{"formula": "EtOH adsorbed on amorphous HfO2 with 6.7 OH per nm²", "case": "coverage 0.84 per nm², intact", "xc": "r²SCAN+rVV10", "remark": "one small patch, and a learned potential made the glass", "shortest bond from adsorbate O to surface Hf [angstrom]": 2.40, "largest change in carbon-oxygen bond length on adsorption [angstrom]": 0.019, "largest change in oxygen-hydrogen bond length on adsorption [angstrom]": 0.012}